DFT results

| Compound | Case | Method | Remark | Result |
|---|---|---|---|---|
| InP (F-43m) at 6.25% Si occupancy of the P site (1.2×10²¹ Si atoms per cm³) | periodic doping, neutral charge state, lattice vectors held at pristine r2SCAN+rVV10 values, SOC off | HSE06 on r²SCAN geometries | not checked against measurements | free-hole density normalized to the dopant density (p/N_dop) 1; computed band gap Eg of the undoped host 1.389 eV |
| Ge (Fd-3m) with In on 3.12% of the Ge sites (1.4×10²¹ cm⁻³) | periodic array of neutral dopants, at the undoped r2SCAN lattice, no spin-orbit coupling, conduction band edge taken at L | LAK on r²SCAN geometries | not checked against measurements | free-hole density normalized to the dopant density (p/N_dop) 1 |
| InAs (F-43m) with Mg on 3.7% of the In sites (6.6×10²⁰ cm⁻³) | periodic array of neutral dopants, at the undoped r2SCAN+rVV10 lattice, no spin-orbit coupling | LAK on r²SCAN geometries | not checked against measurements | free-hole density normalized to the dopant density (p/N_dop) 1 |
| 2H-MoS2 (P63/mmc) doped on the Mo site to V/(V + Mo) = 12.5% (2.3×10²¹ cm⁻³) | periodically doped bulk layered solid, neutral dopants, cell held at the pristine r2SCAN+rVV10 size and shape, no spin-orbit interaction | LAK on r²SCAN+rVV10 geometries | not checked against measurements | free-hole density normalized to the dopant density (p/N_dop) 1 |